Relaxed structures from a DFT study of In on P's site near the interface of Al2O3 on In-terminated InP(001)

They can include metastable forms and reference structures, such as a clean host or a free molecule. Learned potentials proposed many of the starting structures, and made any amorphous part.

A periodic cell (Al58H2In57O98P47, charge +1, net moment 1 μB), relaxed in r2SCAN:
262
Lattice="11.8136 0 0 0 11.8136 0 0.3338 0.4991 31.6408" pbc="T T T"
In 0.519 0.171 0.042
In 8.998 3.057 0.116
In 11.521 6.322 0.148
O 7.882 10.872 0.095
In 2.755 3.301 0.171
In 6.057 0.069 0.4
In 8.935 9.268 0.88
In 2.953 9.118 0.985
P 4.534 4.78 1.445
P 7.415 1.801 1.683
P 10.293 4.666 1.67
P 7.338 7.51 1.742
P 1.538 1.744 1.815
P 1.366 7.443 1.825
P 10.643 10.852 1.834
P 4.561 10.672 2.034
In 5.846 3.292 3.058
In 3.137 6.112 3.117
In 8.967 0.358 3.198
In 11.836 3.254 3.165
In 8.876 6.122 3.223
In 6.005 9.018 3.33
In 0.056 9.174 3.255
In 2.97 0.362 3.363
P 1.656 4.657 4.582
P 4.549 1.798 4.723
P 7.311 4.685 4.653
P 4.428 7.629 4.742
P 10.403 7.63 4.656
P 7.526 10.587 4.676
P 10.365 1.865 4.788
P 1.542 10.606 4.781
In 0.262 6.229 6.022
In 5.969 0.199 6.134
In 11.825 0.276 6.193
In 8.593 3.125 6.16
In 3.014 3.215 6.187
In 5.902 6.141 6.191
In 8.969 9.094 6.168
In 3.026 9.151 6.235
In 10.503 4.656 7.558
P 7.427 7.624 7.637
P 7.351 1.623 7.737
P 1.537 1.72 7.678
P 4.47 4.663 7.699
P 1.585 7.662 7.671
P 4.519 10.592 7.686
P 10.394 10.574 7.677
In 11.856 9.071 9.129
In 2.999 0.208 9.178
In 8.923 0.203 9.172
In 5.892 3.15 9.174
In 3.007 6.149 9.151
In 5.956 9.097 9.182
In 8.663 6.188 9.323
In 0.178 3.053 9.391
P 10.397 7.547 10.612
P 4.501 7.583 10.648
P 1.49 10.547 10.635
P 10.384 1.63 10.719
P 4.452 1.683 10.672
P 7.348 4.594 10.719
P 1.572 4.7 10.702
P 7.455 10.539 10.655
In 5.989 0.233 12.125
In 2.965 9.043 12.074
In 8.909 9.039 12.128
In 3.013 3.178 12.16
In 8.937 3.18 12.152
In 5.933 6.137 12.214
In 11.854 6.114 12.191
In 11.866 11.968 12.219
P 4.464 10.517 13.48
P 7.453 1.733 13.596
P 1.491 1.752 13.61
P 1.512 7.624 13.637
P 10.342 10.491 13.648
P 4.473 4.629 13.651
P 10.396 4.622 13.663
P 7.497 7.558 13.656
In 3.038 12.037 14.924
In 5.992 9.154 14.984
In 8.913 0.264 15.093
In 5.952 3.148 15.122
In 2.979 6.106 15.089
In 11.836 3.161 15.214
In 8.949 6.055 15.207
In 11.77 8.992 15.166
P 4.609 7.569 16.448
P 1.415 10.72 16.376
P 4.628 1.445 16.469
P 7.275 10.746 16.482
P 1.548 4.681 16.617
P 10.404 1.608 16.679
P 7.432 4.555 16.668
P 10.485 7.423 16.77
In 2.979 9.107 17.468
In 8.819 9.107 17.567
In 3.033 2.914 17.671
In 6.317 6.421 17.98
In 0.339 0.39 18.21
In 8.847 2.962 18.196
O 1.476 7.948 18.352
In 6.026 0.333 18.485
In 0.474 6.152 18.493
O 7.279 8.106 18.608
O 1.485 2.014 18.788
O 7.76 1.385 19.151
O 4.421 3.304 19.155
H 9.63 4.053 19.283
O 2.636 10.152 19.305
O 8.585 10.243 19.366
O 3.328 5.974 19.664
Al 1.273 8.992 19.742
O 4.276 0.672 19.756
O 5.594 10.242 19.802
O 0.666 4.579 19.923
Al 7.104 9.293 19.928
Al 4.553 4.81 20
O 6.031 5.813 19.972
O 11.371 9.326 19.969
O 11.517 11.769 20.127
Al 1.079 2.898 20.248
Al 10.062 10.656 20.335
Al 3.934 10.838 20.328
O 11.698 6.933 20.627
Al 4.337 2.217 20.752
Al 7.917 1.406 20.966
O 11.359 2.455 20.999
O 6.205 2.162 21.121
Al 3.035 6.793 21.142
O 2.225 8.317 21.088
O 2.556 2.916 21.229
O 9.482 0.442 21.339
Al 0.397 5.481 21.409
O 7.109 8.23 21.387
Al 6.152 6.708 21.543
Al 10.918 8.327 21.493
O 4.706 4.002 21.587
O 9.526 9.539 21.609
O 8.483 3.052 21.691
Al 11.325 0.797 21.819
O 3.141 10.63 21.985
Al 10.208 3.249 22.131
Al 6.642 3.665 22.122
O 2.063 5.635 22.137
O 4.488 6.896 22.135
O 7.25 11.937 22.138
O 4.225 1.151 22.344
O 10.869 4.877 22.402
O 1.198 0.893 22.551
Al 3.017 4.059 22.594
O 6.866 5.429 22.552
O 9.815 7.375 22.626
Al 2.115 9.24 22.618
Al 8.424 8.562 22.683
O 0.296 9.055 22.664
Al 5.899 1.053 22.816
Al 8.896 11.512 23.019
Al 2.806 12.108 23.006
O 10.791 11.461 23.223
O 10.922 2.28 23.437
O 6.435 2.667 23.57
Al 10.188 6.014 23.649
O 1.557 3.713 23.763
O 2.834 8.09 23.784
O 4.095 4.731 23.873
O 8.493 9.975 23.862
Al 0.988 2.027 23.958
Al 3.764 6.548 23.974
O 7.558 7.698 24.022
Al 11.726 10.216 23.975
O 8.751 1.115 24.155
Al 7.165 6.01 24.248
O 1.745 10.329 24.227
O 8.87 5.186 24.442
O 2.739 1.217 24.546
O 6.08 0.427 24.585
O 11.667 6.351 24.589
Al 7.25 1.739 24.808
Al 1.128 5.092 24.871
O 5.264 6.833 24.855
Al 10.227 1.63 25.093
Al 2.358 8.97 25.249
Al 8.126 8.95 25.292
O 12.014 1.423 25.413
Al 4.983 4.541 25.386
O 6.722 4.754 25.421
O 2.563 5.944 25.39
O 10.952 9.558 25.408
O 6.317 9.563 25.576
O 9.399 7.586 25.75
Al 8.454 4.127 25.894
Al 11.321 7.761 25.868
O 10.15 3.314 25.97
Al 5.369 8.161 26.041
Al 3.65 1.385 26.058
O 4.566 2.953 26.131
Al 6.036 11.235 26.052
O 7.758 2.5 26.255
O 1.203 8.312 26.381
O 3.692 8.744 26.361
O 9.686 0.464 26.485
O 0.999 4.27 26.455
O 4.524 11.802 26.744
O 8.549 9.722 26.897
Al 10.227 10.518 26.877
Al 0.719 0.97 26.993
O 4.465 5.315 27.01
Al 2.584 5.079 27.145
Al 11.364 3.584 27.233
O 11.059 6.531 27.191
Al 9.294 6.644 27.234
O 6.532 7.456 27.235
O 12.033 11.167 27.229
O 2.356 1.439 27.307
O 8.615 5.046 27.433
O 6.898 12.082 27.398
Al 8.384 1.286 27.586
Al 2.564 8.077 27.745
Al 4.789 3.638 27.892
O 11.511 1.992 28.045
O 1.895 6.417 28.112
Al 5.529 6.325 28.255
Al 7.63 8.856 28.252
O 3.047 3.79 28.383
O 10.78 9.428 28.413
O 4.126 7.539 28.54
Al 5.353 12.154 28.518
O 4.866 2.066 28.619
O 6.136 4.625 28.646
Al 12.052 6.13 28.55
O 6.065 9.697 28.615
O 8.818 7.475 28.659
O 8.552 2.674 28.766
O 11.63 4.429 28.814
Al 0.383 10.362 28.762
Al 3.047 1.915 28.931
Al 7.867 4.254 28.895
O 1.973 9.517 28.854
O 9.189 12.117 29.026
O 3.657 11.947 29.331
Al 10.634 1.219 29.408
Al 5.148 8.562 29.555
Al 9.992 8.406 29.672
O 11.437 7.107 29.801
O 8.448 9.538 29.774
O 6.115 7.111 29.906
O 11.779 11.714 29.888
Al 2.994 10.504 29.962
Al 8.016 11.209 29.98
O 6.42 12.029 30.005
O 1.733 2.166 30.15
Al 0.55 3.501 30.156
O 8.139 4.85 30.592
O 10.907 2.479 30.722
O 4.154 9.382 30.705
H 4.306 2.919 30.911
O 1.272 4.748 31.176
O 10.399 8.488 31.423
O 2.103 10.856 31.431
In 6.828 6.237 31.603

A periodic cell (Al58H2In57O98P47, charge +2), relaxed in r2SCAN:
262
Lattice="11.8136 0 0 0 11.8136 0 0.3338 0.4991 31.6408" pbc="T T T"
In 6.487 5.609 0.006
O 7.521 10.625 0.014
In 9.015 3.038 0.219
In 2.7 3.184 0.179
In 11.615 6.211 0.16
In 5.939 0.107 0.311
In 8.822 9.154 0.614
In 2.898 9.161 0.959
P 4.495 4.677 1.456
P 7.382 1.732 1.671
P 10.309 4.645 1.721
P 7.327 7.419 1.729
P 10.509 10.734 1.73
P 1.442 1.674 1.815
P 1.393 7.421 1.815
P 4.52 10.689 2.021
In 5.838 3.22 3.069
In 3.144 6.085 3.102
In 8.921 0.267 3.152
In 11.808 3.208 3.195
In 8.86 6.08 3.236
In 5.984 8.988 3.24
In 11.783 9.108 3.183
In 2.903 0.32 3.349
P 1.638 4.637 4.584
P 4.501 1.748 4.712
P 7.319 4.619 4.684
P 4.433 7.607 4.713
P 10.387 7.56 4.699
P 1.463 10.544 4.732
P 7.486 10.531 4.652
P 10.311 1.798 4.772
In 5.92 0.14 6.095
In 0.334 6.239 6.067
In 11.774 0.216 6.156
In 8.543 2.998 6.196
In 3.018 3.208 6.167
In 5.888 6.111 6.165
In 3 9.132 6.168
In 8.941 9.071 6.152
In 10.409 4.673 7.471
P 1.519 1.681 7.613
P 7.385 7.621 7.619
P 7.263 1.544 7.748
P 4.455 4.653 7.692
P 1.603 7.688 7.691
P 10.357 10.546 7.675
P 4.468 10.562 7.657
In 3.012 6.149 9.143
In 11.833 9.072 9.129
In 2.986 0.186 9.166
In 8.878 0.165 9.16
In 5.864 3.139 9.17
In 5.912 9.094 9.172
In 8.604 6.249 9.342
In 0.285 2.916 9.414
P 10.375 7.551 10.611
P 1.462 10.556 10.63
P 4.414 1.683 10.663
P 10.333 1.659 10.667
P 7.331 4.595 10.698
P 1.51 4.713 10.654
P 4.476 7.585 10.655
P 7.411 10.529 10.656
In 5.958 0.24 12.127
In 2.975 3.183 12.146
In 8.875 9.046 12.133
In 2.94 9.053 12.078
In 8.914 3.203 12.157
In 5.918 6.144 12.212
In 11.814 6.117 12.202
In 11.84 11.987 12.204
P 4.439 10.525 13.483
P 7.433 1.742 13.584
P 1.459 1.765 13.601
P 4.44 4.639 13.628
P 1.487 7.628 13.628
P 10.315 10.513 13.63
P 10.374 4.626 13.673
P 7.476 7.561 13.66
In 3.015 0.238 14.924
In 5.976 9.169 14.991
In 8.896 0.283 15.099
In 5.926 3.161 15.111
In 2.963 6.12 15.09
In 11.823 3.173 15.229
In 8.927 6.065 15.22
In 11.752 9.015 15.158
P 4.593 7.584 16.447
P 1.396 10.735 16.375
P 4.616 1.454 16.46
P 7.268 10.756 16.487
P 1.538 4.696 16.619
P 10.395 1.619 16.684
P 7.402 4.568 16.665
P 10.47 7.443 16.765
In 2.962 9.122 17.47
In 8.813 9.124 17.588
In 3.034 2.931 17.673
In 6.304 6.447 17.988
In 0.336 0.407 18.227
In 8.836 2.981 18.194
O 1.463 7.962 18.36
In 6.029 0.344 18.493
In 0.454 6.172 18.496
O 7.268 8.128 18.623
O 1.489 2.031 18.787
O 7.773 1.391 19.147
O 4.433 3.321 19.148
H 9.628 4.094 19.253
O 2.628 10.168 19.305
O 8.591 10.251 19.389
O 4.275 0.689 19.742
O 3.371 6.007 19.66
Al 1.266 9.003 19.755
O 5.595 10.26 19.813
O 0.692 4.605 19.921
Al 4.577 4.824 19.998
O 6.058 5.823 19.979
Al 7.104 9.312 19.952
O 11.363 9.337 19.986
O 11.526 11.781 20.14
Al 1.091 2.919 20.25
Al 3.931 10.856 20.325
Al 10.069 10.673 20.357
O 11.706 6.955 20.64
Al 4.345 2.232 20.746
Al 7.937 1.41 20.965
O 11.365 2.477 20.984
O 6.22 2.161 21.113
Al 3.067 6.82 21.138
O 2.237 8.334 21.092
O 2.572 2.943 21.228
O 9.498 0.456 21.351
Al 0.429 5.505 21.41
O 7.126 8.247 21.412
Al 6.176 6.72 21.55
Al 10.921 8.346 21.514
O 4.736 4.013 21.58
O 8.497 3.066 21.675
O 9.531 9.571 21.652
Al 11.327 0.827 21.839
O 3.146 10.651 21.982
Al 10.221 3.27 22.12
Al 6.658 3.672 22.108
O 2.096 5.662 22.133
O 4.516 6.934 22.144
O 7.265 11.934 22.131
O 4.236 1.165 22.329
O 10.901 4.891 22.397
O 1.205 0.912 22.546
O 6.904 5.437 22.546
Al 3.041 4.082 22.6
O 9.82 7.389 22.648
Al 2.126 9.263 22.621
Al 8.429 8.577 22.719
O 0.309 9.076 22.674
Al 5.914 1.069 22.789
Al 8.903 11.504 23.03
Al 2.814 12.135 22.999
O 10.794 11.479 23.252
O 10.931 2.277 23.414
O 6.461 2.679 23.557
Al 10.241 6.023 23.65
O 1.569 3.739 23.763
O 2.851 8.12 23.793
O 4.126 4.78 23.85
O 8.49 9.978 23.91
Al 1.004 2.046 23.958
Al 3.779 6.584 23.955
Al 11.743 10.235 23.987
O 7.558 7.694 24.062
O 8.75 1.118 24.161
Al 7.282 5.978 24.226
O 1.764 10.364 24.226
O 8.934 5.161 24.432
O 6.074 0.44 24.548
O 2.743 1.283 24.519
O 11.715 6.373 24.584
Al 7.248 1.748 24.804
Al 1.156 5.101 24.886
O 5.231 6.809 24.941
Al 10.242 1.609 25.076
Al 8.144 8.941 25.344
Al 2.388 9.015 25.254
O 12.023 1.428 25.408
Al 5.002 4.717 25.396
O 6.769 4.785 25.428
O 2.605 5.935 25.406
O 10.975 9.552 25.413
O 6.325 9.575 25.644
O 9.432 7.558 25.774
O 10.162 3.29 25.944
Al 8.482 4.098 25.891
Al 11.372 7.774 25.878
Al 3.623 1.508 26.036
Al 5.973 11.262 26
O 4.534 3.091 26.119
Al 5.386 8.157 26.101
O 7.746 2.483 26.281
O 1.249 8.332 26.381
O 3.725 8.814 26.365
O 9.692 0.43 26.478
O 1.005 4.301 26.476
O 4.484 11.897 26.7
Al 10.272 10.495 26.898
Al 0.697 1.001 27.012
O 8.608 9.674 26.96
Al 2.62 5.125 27.143
O 4.514 5.415 27.086
Al 11.358 3.591 27.23
O 11.144 6.518 27.179
Al 9.387 6.584 27.239
O 12.051 11.184 27.23
O 2.327 1.54 27.286
O 6.601 7.517 27.319
O 8.697 4.988 27.441
O 6.838 12.063 27.355
Al 8.366 1.19 27.558
Al 2.615 8.152 27.765
Al 4.808 3.727 27.881
O 11.469 2.004 28.056
O 1.989 6.472 28.125
Al 5.597 6.358 28.319
Al 7.827 8.742 28.333
O 3.061 3.867 28.402
O 10.881 9.363 28.395
Al 5.302 0.484 28.456
Al 0.334 6.118 28.531
O 4.24 7.703 28.535
O 4.837 2.163 28.589
O 6.231 4.62 28.628
O 8.955 7.372 28.708
O 8.754 2.596 28.752
O 11.639 4.441 28.812
Al 0.388 10.413 28.783
Al 3.019 2.001 28.908
Al 7.958 4.174 28.899
O 1.998 9.578 28.85
O 6.446 9.718 28.988
O 9.03 11.993 29.008
O 3.632 12.016 29.274
Al 10.393 1.29 29.36
Al 10.178 8.319 29.702
Al 5.263 8.602 29.662
O 11.597 7.089 29.805
O 8.713 9.446 29.894
Al 3.016 10.57 29.939
Al 7.753 10.988 29.856
O 11.643 11.765 29.854
O 6.34 12.166 29.921
O 6.108 7.064 29.988
O 1.724 2.2 30.152
Al 0.494 3.484 30.155
O 8.156 4.749 30.612
O 10.858 2.473 30.74
O 4.197 9.48 30.703
H 4.311 2.788 30.993
O 1.24 4.714 31.198
O 2.067 10.899 31.38
O 10.517 8.344 31.488
In 0.718 0.653 31.635

A periodic cell (Al58H2In57O98P47, charge +3, net moment 1 μB), relaxed in r2SCAN:
262
Lattice="11.8136 0 0 0 11.8136 0 0.3338 0.4991 31.6408" pbc="T T T"
In 6.467 5.591 -0.001
O 7.509 10.632 0.016
In 11.618 6.187 0.142
In 9.002 3.015 0.193
In 2.695 3.151 0.152
In 5.911 0.102 0.293
In 8.793 9.125 0.57
In 2.897 9.146 0.949
P 4.467 4.659 1.466
P 7.367 1.72 1.659
P 10.298 4.626 1.698
P 7.296 7.411 1.718
P 10.495 10.7 1.696
P 1.449 1.651 1.811
P 1.386 7.406 1.811
P 4.513 10.677 2.02
In 8.89 0.217 3.101
In 5.822 3.201 3.056
In 11.794 3.186 3.148
In 3.123 6.076 3.112
In 8.842 6.065 3.184
In 5.965 8.977 3.24
In 11.788 9.107 3.156
In 2.903 0.3 3.353
P 1.587 4.602 4.606
P 4.489 1.745 4.717
P 10.337 1.727 4.71
P 7.313 4.63 4.668
P 4.425 7.586 4.724
P 10.33 7.573 4.668
P 1.461 10.519 4.734
P 7.463 10.528 4.651
In 0.332 6.34 5.94
In 8.532 2.897 6.011
In 5.916 0.146 6.106
In 11.787 0.192 6.164
In 3.013 3.196 6.184
In 5.887 6.104 6.182
In 2.991 9.109 6.178
In 8.919 9.092 6.161
In 10.384 4.637 7.469
P 1.508 1.678 7.622
P 7.39 7.62 7.624
P 7.307 1.582 7.731
P 4.449 4.65 7.693
P 1.556 7.651 7.702
P 10.354 10.546 7.677
P 4.46 10.556 7.66
In 11.835 9.099 9.147
In 2.998 0.198 9.178
In 8.885 0.172 9.167
In 5.887 3.161 9.163
In 3.009 6.135 9.156
In 5.91 9.101 9.183
In 0.278 2.91 9.433
In 8.633 6.358 9.404
P 4.473 7.585 10.648
P 1.48 10.566 10.635
P 4.438 1.7 10.652
P 10.332 1.657 10.68
P 7.38 4.615 10.667
P 1.502 4.712 10.659
P 10.406 7.601 10.663
P 7.411 10.541 10.654
In 5.964 0.253 12.136
In 2.989 3.186 12.15
In 2.95 9.057 12.091
In 8.924 3.214 12.172
In 11.83 6.12 12.233
In 5.936 6.154 12.204
In 8.874 9.085 12.167
In 11.855 11.993 12.219
P 4.449 10.534 13.482
P 1.47 1.777 13.602
P 7.438 1.754 13.586
P 4.457 4.649 13.616
P 1.5 7.639 13.639
P 10.328 10.536 13.648
P 10.38 4.633 13.684
P 7.48 7.571 13.659
In 3.024 0.246 14.93
In 5.982 9.18 15
In 8.902 0.303 15.117
In 5.932 3.171 15.119
In 2.982 6.129 15.095
In 11.833 3.18 15.243
In 8.932 6.078 15.23
In 11.76 9.022 15.174
P 1.406 10.745 16.375
P 4.625 1.461 16.46
P 4.602 7.594 16.452
P 7.275 10.766 16.489
P 1.554 4.702 16.617
P 10.405 1.63 16.695
P 7.409 4.578 16.667
P 10.477 7.45 16.769
In 2.97 9.13 17.478
In 8.82 9.132 17.597
In 3.04 2.931 17.678
In 6.311 6.453 17.994
In 0.347 0.404 18.237
In 8.842 2.99 18.207
O 1.461 7.976 18.352
In 6.034 0.35 18.505
In 0.479 6.175 18.505
O 7.27 8.138 18.622
O 1.491 2.037 18.785
O 7.779 1.397 19.147
O 4.438 3.328 19.145
H 9.625 4.117 19.255
O 2.623 10.179 19.304
O 8.588 10.262 19.39
O 4.272 0.697 19.737
O 3.363 6.011 19.658
Al 1.262 9.01 19.755
O 5.594 10.269 19.809
O 0.692 4.607 19.921
Al 4.574 4.831 19.998
O 6.054 5.831 19.979
Al 7.103 9.319 19.955
O 11.356 9.339 19.978
O 11.529 11.782 20.145
Al 1.091 2.921 20.251
Al 3.928 10.864 20.326
Al 10.067 10.679 20.359
O 11.713 6.959 20.636
Al 4.346 2.238 20.746
Al 7.939 1.414 20.967
O 11.364 2.48 20.981
O 6.22 2.162 21.112
Al 3.065 6.825 21.138
O 2.239 8.341 21.087
O 2.573 2.947 21.226
O 9.498 0.46 21.353
Al 0.43 5.508 21.411
O 7.124 8.253 21.411
Al 10.92 8.349 21.51
O 4.737 4.017 21.578
Al 6.176 6.726 21.552
O 8.497 3.071 21.673
O 9.53 9.576 21.652
Al 11.326 0.832 21.842
O 3.145 10.656 21.98
Al 10.221 3.275 22.118
Al 6.658 3.676 22.107
O 2.096 5.666 22.133
O 4.515 6.936 22.143
O 7.265 11.937 22.131
O 4.235 1.168 22.325
O 10.901 4.895 22.395
O 1.204 0.917 22.543
O 6.905 5.441 22.545
Al 3.04 4.085 22.598
O 9.819 7.392 22.644
Al 2.126 9.267 22.618
Al 8.428 8.581 22.718
O 0.308 9.081 22.667
Al 5.914 1.072 22.787
Al 8.901 11.507 23.031
Al 2.813 12.139 22.995
O 10.793 11.485 23.258
O 10.93 2.28 23.412
O 6.46 2.682 23.556
Al 10.241 6.026 23.645
O 1.568 3.742 23.761
O 4.125 4.782 23.848
O 2.849 8.121 23.79
O 8.489 9.981 23.911
Al 1.004 2.051 23.955
Al 3.778 6.586 23.953
Al 11.742 10.237 23.983
O 7.557 7.696 24.061
O 8.746 1.121 24.164
Al 7.284 5.98 24.223
O 1.762 10.365 24.225
O 8.936 5.164 24.432
O 6.07 0.445 24.548
O 2.741 1.286 24.516
O 11.714 6.377 24.581
Al 7.244 1.753 24.804
Al 1.156 5.106 24.882
O 5.231 6.808 24.941
Al 10.242 1.61 25.071
Al 8.144 8.943 25.342
Al 2.386 9.016 25.25
O 12.023 1.436 25.407
Al 5.004 4.718 25.391
O 6.771 4.786 25.426
O 2.605 5.937 25.405
O 10.973 9.552 25.41
O 6.326 9.575 25.645
O 9.428 7.562 25.775
O 10.159 3.289 25.946
Al 8.482 4.099 25.889
Al 11.371 7.775 25.873
Al 3.624 1.509 26.028
Al 5.972 11.262 25.995
O 4.534 3.092 26.117
Al 5.386 8.158 26.096
O 7.742 2.484 26.285
O 1.249 8.333 26.381
O 3.725 8.814 26.361
O 9.695 0.433 26.48
O 1.005 4.306 26.475
O 4.485 11.898 26.7
Al 10.272 10.496 26.892
Al 0.698 1.002 27.006
O 8.608 9.675 26.963
Al 2.622 5.125 27.137
O 4.513 5.414 27.084
Al 11.359 3.591 27.225
O 11.141 6.519 27.175
Al 9.384 6.583 27.236
O 12.051 11.185 27.225
O 2.328 1.538 27.281
O 6.601 7.52 27.323
O 8.696 4.988 27.441
O 6.838 12.059 27.354
Al 8.364 1.189 27.553
Al 2.616 8.15 27.757
Al 4.808 3.726 27.876
O 11.48 2.008 28.061
O 1.995 6.47 28.121
Al 5.593 6.356 28.313
Al 7.829 8.738 28.327
Al 5.299 0.486 28.444
O 3.06 3.865 28.404
O 10.881 9.362 28.395
Al 0.34 6.119 28.517
O 4.241 7.706 28.533
O 4.837 2.164 28.591
O 6.229 4.619 28.629
O 8.957 7.371 28.709
O 8.76 2.594 28.76
O 11.636 4.445 28.811
O 2 9.576 28.847
Al 0.392 10.408 28.772
Al 3.021 1.998 28.895
Al 7.954 4.17 28.891
O 6.459 9.711 29.002
O 9.027 11.99 29.008
Al 10.392 1.287 29.349
O 3.629 12.018 29.275
Al 10.187 8.308 29.697
Al 5.264 8.599 29.66
O 11.619 7.097 29.794
O 11.647 11.763 29.847
O 8.726 9.447 29.911
Al 3.016 10.567 29.933
Al 7.75 10.988 29.852
O 6.335 12.163 29.912
O 6.098 7.056 29.991
Al 0.492 3.478 30.142
O 1.74 2.206 30.161
O 8.141 4.74 30.613
O 10.863 2.462 30.739
O 4.2 9.48 30.703
H 4.353 2.758 31.032
O 1.236 4.7 31.204
O 2.068 10.889 31.38
O 10.498 8.294 31.496
In 0.724 0.648 31.618
